First-principles data

[r2SCAN with half a core hole] amorphous ternary oxide containing indium and gallium in a mole ratio of 1 to 2, O atom (neighbours Ga at 1.91 Å (which has 6 O), In at 2.09 Å (5 O), In at 2.23 Å (6 O)), non-defective cell, melt-quench realization 7, spectrum broadened by 1 eV, photon energies calibrated using the experimental ZnO peak (remark: not checked against measurements; a learned potential made the glass): O K-edge σ_abs at peak 1 of 3 = 1.01 Mb, cross section at the 2nd of 3 maxima in the O K-edge NEXAFS = 0.85 Mb, O K-edge absorption cross section at the 3rd of 3 peaks = 0.55 Mb
[LAK with a full core hole on r2SCAN geometries] melt-quenched amorphous InGaZnO4 (quench rate 270 K/ps), O atom (neighbours Ga at 1.80 Å (which has 4 O), Ga at 1.94 Å (4 O), In at 2.11 Å (5 O)), quenched sample #6, defects: none, rearranged to lower energy, broadening: 1 eV, energy calibration: measured ZnO peak (remark: not checked against measurements; a learned potential made the glass): O K-edge σ_abs at peak 1 of 3 = 1.02 Mb, cross section at the 2nd of 3 maxima in the O K-edge NEXAFS = 0.70 Mb, O K-edge absorption cross section at the 3rd of 3 peaks = 0.41 Mb